DFT results

Formula  Space group  Method  Energy of mixing from BeZnO2 and BeCdO2 in the Pmn21 structure [meV/atom]
Be2ZnCdO4  Pm  LDA  39.52